Simulation summary

| Crystal | Symmetry | Case | Method | Remark | E_surf [J/m²] |
|---|---|---|---|---|---|
| Ba6SnO2 | C2/m | (11-1) surface | r2SCAN+rVV10 | - | 0.40 |
| GeSiTe3 | P-31m | (10-13) surface | r2SCAN+D4 | - | 0.22 |
| CeHf3O8 | P1 | (1-11) surface | r²SCAN | may be polar | 1.40 |
| Li3Ni2Al3 | P-62m | (10-10) surface | r²SCAN | - | 1.20 |